DFT results

Task: estimate the r2SCAN+U+rVV10 result for KMnBr3 (space group Pnma).
Answer: elastic constant (C44) 14.5 GPa, elastic constant (C55) 11.5 GPa and elastic constant (C66) 19.1 GPa

Task: estimate the r2SCAN+rVV10 result for C14H34B18CoOS4 (space group P1).
Answer: mean Bader basin volume (Co) 8.7 Å³, mean Bader basin volume (H) 8.5 Å³, mean Bader basin volume (B) 5.9 Å³, mean Bader basin volume (C) 10.2 Å³, mean Bader basin volume (O) 16.3 Å³ and mean Bader basin volume (S) 25.2 Å³

Task: estimate the r2SCAN+U result for BaNpVO6 (space group P312).
Answer: site moments (Np) 1.20 μB, site moments (V) 0.75 μB and site moments (O) -0.07 μB

Q: What does r2SCAN+rVV10 give for C7H5NSSe (space group P21/c)?
A: The mean Bader basin volume (C) is 10.6 Å³, the mean Bader basin volume (H) is 5.8 Å³, the mean Bader basin volume (N) is 13.5 Å³, the mean Bader basin volume (Se) is 36.6 Å³ and the mean Bader basin volume (S) is 24.6 Å³.

Task: estimate the r2SCAN meta-GGA result for Ca2Pd(PO4)2 (space group C2/m).
Answer: field gradient Vzz (Ca) -3.14 ×10²¹ V/m², field gradient's asymmetry (Ca) 0.76, quadrupole coupling size (Ca) 3.10 MHz, highest NQR line (Ca) 0.624 MHz, field gradient Vzz (P) -2.87 ×10²¹ V/m² and field gradient's asymmetry (P) 0.75

Q: What does r2SCAN meta-GGA give for Na5Y4Si4O16F (space group I-4)?
A: The shear modulus is 54.5 GPa, the Young's modulus is 141 GPa, the Poisson ratio is 0.30, the density is 3.95 g/cm³, the hydrostatic bulk modulus is 116 GPa and the universal anisotropy index is 0.11.

Task: estimate the r2SCAN+rVV10 result for (NH4)2Nd2(CO3)(C2O4)3·2H2O (space group P-1).
Answer: volume 9.9 Å³/atom

Task: estimate the r2SCAN meta-GGA result for ScMgPt4Si2 (space group Amm2).
Answer: shear modulus 64.9 GPa, Young's modulus 173 GPa, Poisson ratio 0.33, density 12 g/cm³, hydrostatic bulk modulus 171 GPa and universal anisotropy index 1.2

Q: What does r2SCAN meta-GGA give for CuMnCr4Se8 (space group F-43m)?
A: The electrons per atom (filled shells, Cu 3d) is 9.7, the band centre from the Fermi level (filled shells, Cu 3d) is -1.99 eV, the electrons per atom (filled shells, Mn 3d) is 5.3, the band centre from the Fermi level (filled shells, Mn 3d) is -3.36 eV, the electrons per atom (filled shells, Cr 3d) is 4.7 and the band centre from the Fermi level (filled shells, Cr 3d) is -2.20 eV.

Task: estimate the r2SCAN meta-GGA result for La4NiS7 (space group C2/m).
Answer: bulk over shear modulus 2.51, longitudinal sound speed 4.56 km/s, transverse sound speed 2.33 km/s, mean sound speed 2.61 km/s, Debye temperature 267 K and minimum lattice thermal conductivity 0.61 W/(m K)

Q: What does r2SCAN+rVV10 give for Rb2OsO2Cl4 (space group I4/mmm)?
A: The electron density of states mass is 13 m_e, the effective density of conduction states at 300 K is 1.1e+21 per cm³, the distance to the next conduction band is 0.00 eV, the hole mass is 2.4 m_e, the hole density of states mass is 5.7 m_e and the effective density of valence states at 300 K is 3.5e+20 per cm³.

Task: estimate the r2SCAN meta-GGA result for GdC6N9 (space group Cmcm).
Answer: gap slope with pressure 101 meV/GPa, computed gap slope with log volume -2.01 eV, log moment slope with log volume -0.01 and hydrostatic bulk modulus 20.0 GPa

Q: What does r2SCAN meta-GGA give for scheelite lutetium orthoniobate (space group I4_1/a)?
A: The field gradient Vzz (Lu) is -2.77 ×10²¹ V/m², the field gradient's asymmetry (Lu) is 0.00, the quadrupole coupling size (Lu) is 233 MHz, the highest NQR line (Lu) is 50.0 MHz, the field gradient Vzz (Nb) is 8.88 ×10²¹ V/m² and the field gradient's asymmetry (Nb) is 0.00.

Task: estimate the r2SCAN meta-GGA result for TaFeCoSn (space group F-43m).
Answer: reflectance (450 nm) 59 %, reflectance (550 nm) 55 %, reflectance (633 nm) 56 % and reflectance (650 nm) 56 %

Q: What does r2SCAN+rVV10 shifted to the HSE06 gap give for C15H18N2O2S (space group P-1)?
A: The onset of direct absorption at 1 per μm is 3.98 eV, the computed onset above band gap is 0.04 eV, the onset of direct absorption at 10 per μm is 4.06 eV, the direct absorption at 589 nm is 0.00 per μm and the efficiency of an ideal solar cell 0.5 μm thick by direct absorption is 0.0 %.

Q: What does r2SCAN meta-GGA give for Ag5Zn7 (space group C2/m)?
A: The states at the Fermi level is 0.27 per eV per atom.